Crystal  Case  Functional  Remark  Gain in integrated IR intensity per cell, taken as that of one line of matching height [km/mol]
H-terminated Si(100)-(2×1) (one H per dimer atom)  gain peak (mostly the antisymmetric C-H stretch of CH3 bonded to C) in the infrared difference spectrum (after less before, reacting groups only, field normal to the surface, 20 cm-1 line width) of the step Si-H* + Ru(EtCp)(dmpd) → Si-Ru(EtCp)* + Hdmpd (dmpd = 2,4-dimethylpentadienyl), cell covering 1.2 square nanometres  r2SCAN+rVV10  not checked against measurements; the product may have lower forms  4.7
amorphous InGaZnO4 with 6.9 OH/nm²  gain peak (mostly the O-H stretch of hydrogen-bonded OH bonded to Ga and In) in the infrared difference spectrum (after less before, reacting groups only, field normal to the surface, 20 cm-1 line width) of the step O-H* + O-MoO2Cl* → (O)2MoO2* + HCl (earlier: MoO2Cl2 binds at O-H and loses Cl as HCl), cell covering 1.2 square nanometres  r2SCAN+rVV10  not checked against measurements; one small patch, and a learned potential made the glass; the product may have lower forms  39
bare (110)-oriented Mo  gain peak (mostly the symmetric stretch of H bonded to Mo and Si) in the infrared difference spectrum (after less before, reacting groups only, field normal to the surface, 20 cm-1 line width) of the step Si2H6 → SiH3* + SiH3*, cell covering 1.1 square nanometres  r2SCAN+rVV10  not checked against measurements; the product may have lower forms  34
OH-terminated monoclinic HfO2(001) (7.6 bridging OH nm⁻²)  gain peak (mostly the O-H stretch of weakly hydrogen-bonded OH bonded to two Hf; the higher in wavenumber of 2 such) in the infrared difference spectrum (after less before, reacting groups only, field normal to the surface, 20 cm-1 line width) of the step O-H* + (O)2HfCl2* → (O)3HfCl* + HCl (earlier: HfCl4 binds at O-H and loses Cl as HCl, then the grafted group loses Cl as HCl to another O-H; one surface proton had also moved), cell covering 1.1 square nanometres  r2SCAN+rVV10  not checked against measurements; the product may have lower forms  22
hydrogen-terminated germanium (111) with one hydrogen atom on every surface atom  gain peak (mostly the rock of CH3 bonded to N; the lower in wavenumber of 2 such) in the infrared difference spectrum (after less before, reacting groups only, field normal to the surface, 20 cm-1 line width) of the step Ge-H* + Hf(NMe2)4 → Ge-Hf(NMe2)3* + HNMe2, cell covering 1.2 square nanometres  r2SCAN+rVV10  not checked against measurements; the product may have lower forms  4.6
α-cristobalite SiO2(101) with 4.9 single silanols per nm²  gain peak (mostly the antisymmetric C-H stretch of CH3 bonded to C) in the infrared difference spectrum (after less before, reacting groups only, field normal to the surface, 20 cm-1 line width) of the step O-HfCl3* + iPrOH → O-HfCl2(OiPr)* + HCl (earlier: HfCl4 binds at O-H and loses Cl as HCl), 1.6 nm² cell  r2SCAN+rVV10  not checked against measurements; the product may have lower forms  24